We ran DFT (r2SCAN) on the (10-10) surface of hexagonal Y3CuGa2Al3 (space group No. 189) (17.9 Å thick layer) and found that its mean density of states in a window of roughly ±0.2 eV centred on EF is 0.376 states/eV per atom. When the (11-20) surface of Li2ZrF6 (space group P-31m) (10.0 Å film) is calculated with r²SCAN+rVV10 (remark: doubtful: the cell isn't fully relaxed), the VBM depth below vacuum is 8.99 eV. When RaCd2As2 (space group P-3m1) is calculated with DFT (PBEsol) (remark: doubtful: the gap is so narrow that the bands may be crossed or inverted), the calculated electronic band gap is 0.04 eV. When the (001) surface of monoclinic Ca8PtIn2 (space group No. 12) (20.2 Å thick layer) is calculated with DFT (PBEsol), the workfunction is 3.02 eV. When tetragonal RhPd12Ag3 (space group No. 123) is calculated with DFT (r2SCAN), the lattice parameter a is 3.934 angstrom and the lattice parameter c is 15.79 angstrom. We ran DFT (r2SCAN) on the (100) surface of tetragonal CaAg2SnS4 (space group No. 121) (12.2 Å thick layer) and found that its surface energy is 0.66 J m⁻². We ran PBEsol+DMFT on the (110) surface of L21 TiMn2Al (8.3 Å thick layer) and found that its largest paramagnetic-state d-shell local moment at long times is 2.840 μB and its maximum instantaneous local moment of a d shell is 3.180 μB. We ran evGW0@PBEsol on monoclinic In2GaAl5N8 (space group No. 8) and found that its calculated largest energy gap near the Fermi level is 3.140 eV and its calculated E_LUMO − E_HOMO is 3.140 eV.